Simulation summary

HSE03 run on As2In3Sb (11-20) surface [#156], 8.8 Å film finished: theoretical energy gap = 1.23 eV
rev-vdW-DF2 run on γ-InSe (remark: doubtful: it includes the strain energy of another functional's geometry) finished: heat of formation = -0.49 eV atom⁻¹ [measured: formation enthalpy -118 kJ/mol (rhombohedral, 298 K)]
DFT-PBEsol run on Co2Ni2Rh [#71] finished: volume per atom = 11.1 A^3/atom
HSE06@PBE run on CdF6Sn [#148], neutral antisite tin on the cadmium sublattice (SnCd), 32-atom cell finished: theoretical width of the largest electronic gap close to EF = 3.459 eV, theoretical energy gap between occupied and unoccupied states = 3.459 eV
DFT-PBE run on AlCu3In2O6 (010) surface [#12], 14.4 Å film finished: surface energy σ = 0.94 J/m2
DFT-PBE run on Al4Sr [#139], neutral vacancy on the aluminum sublattice (VAl) (4-fold site), 25-atom cell finished: mean outward NN displacement Δr around the defect = -0.263 Å, maximum host-atom displacement = 0.263 Å
DFT-PBE run on rock-salt PbTe [#225], antimony substitutional on tellurium (SbTe), 1 in 16 finished: energy of substitution = 1.43 eV
PET-OMat-S (machine-learned potential) run on Ca3AgAu2PSb2 [Pm] finished: heat of formation = -0.74 eV atom⁻¹
DFT-PBE run on Ba2O9SrTi3 [#99] finished: unit cell dimension a = 3.973 Å, lattice constant c = 12.34 Å
SevenNet-l3i5+D3(BJ) (machine-learned potential) run on HfO4Zr (010) surface [#11], 7.1 Å film finished: surface energy σ = 1.31 J/m2
DFT-PBEsol run on AsGaNi2 [#31] finished: unit cell dimension a = 3.436 Å, cell parameter along the b axis = 5.373 Å, lattice constant c = 5.733 Å, density = 8.222 g/cm³, mean nearest-neighbour distance = 2.339 Å, shortest interatomic contact = 2.303 Å
DFT-r2SCAN run on Cd3Se2Te [Cmc21], (110) surface, 13.0 Å film finished: theoretical energy gap = 1.63 eV
MACE-MPA-0 (machine-learned potential) run on Hf3As2S3 [P-62m] finished: volume per atom = 20.1 A^3/atom
DFT (LDA) run on Pb2Ge2Se2STe3 [Cm] (remark: doubtful: the cell and its end members may not have kept one structure) finished: mixing enthalpy with respect to Cm Pb2Ge2Se3Te3 and Cm Pb2Ge2S3Te3 = -4.531 meV/atom
DFT (LDA) run on Ga3In2N5 [#8], neutral vacancy on the nitrogen sublattice (VN) (site 3 of 5), 30-atom cell, from the pure elements (remark: doubtful: it includes the strain energy of another functional's geometry) finished: energy of formation = 1.71 eV
DFT-r2SCAN run on Hf3O8Zr [#1], nitrogen substitutional on oxygen (NO) (site 8 of 8), 1 in 16 finished: theoretical width of the largest electronic gap close to EF = 2.370 eV, theoretical energy gap between occupied and unoccupied states = 1.687 eV